NbIrSi(001) surface (space group Pnma), film thickness 10.9 Å / PET-OMAD-S (machine-learned potential) / γ_surf: 2.9 J/m²
lithium arsenide (Li3As) (space group P6/mmm), (11-20)-oriented surface, film thickness 9.0 Å / PBE+D3(BJ) / γ_surf: 0.8 J/m²
GaAlN2(11-20) surface (space group P3m1), film thickness 9.4 Å / DFT (PBEsol) / γ_surf: 2.1 J/m²
actinium nitride (AcN) (space group P63mc), (10-10)-oriented surface, film thickness 3.7 Å / DFT (PBEsol) / γ_surf: 0.7 J/m²
Hf2CN (space group P-3m1), (10-10) surface, 11.0 Å film / r2SCAN+SOC (remark: doubtful: it includes the strain energy of another functional's geometry) / γ_surf: 2.7 J/m²
GeSiO4(010) surface (space group P21212), film thickness 4.7 Å / MS2 (remark: doubtful: it includes the strain energy of another functional's geometry) / γ_surf: 0.8 J/m²
Zr2Ti2VN5(010) surface (space group Immm), film thickness 8.8 Å / DFT (PBE) (remark: not the ground state) / γ_surf: 1.2 J/m²
1T-Li2MnO2(0001) surface, film thickness 15.7 Å / PW91 (remark: doubtful: it includes the strain energy of another functional's geometry) / γ_surf: 0.5 J/m²
TiWNi4(100) surface (space group C2/m), film thickness 11.7 Å / PET-OMat-S (machine-learned potential) / γ_surf: 2.4 J/m²
C49-titanium disilicide(001) surface, film thickness 7.2 Å / PET-OMat-S (machine-learned potential) / γ_surf: 1.7 J/m²
TiNbSi4 (space group F222), (110) surface, 4.1 Å film / PET-MAD-S 1.6 (machine-learned potential) / γ_surf: 2.0 J/m²
zinc-blende indium(III) antimonide(110) surface (space group F-43m), film thickness 14.1 Å / MACE-MPA-0 (machine-learned potential) / γ_surf: 0.4 J/m²
CaFe2PAs(100) surface (space group I4mm), film thickness 7.8 Å / PET-OMat-S (machine-learned potential) / γ_surf: 1.4 J/m²
CoGa3(100) surface (space group P42/mnm), film thickness 12.5 Å / MACE-MPA-0 (machine-learned potential) / γ_surf: 1.4 J/m²
TiHfCN(110) surface (space group P4/mmm), film thickness 6.8 Å / DFT (PBE) / γ_surf: 1.3 J/m²
AlN (space group F-43m), (110) surface, 18.6 Å film / r2SCAN meta-GGA (remark: doubtful: it includes the strain energy of another functional's geometry) / γ_surf: 2.5 J/m²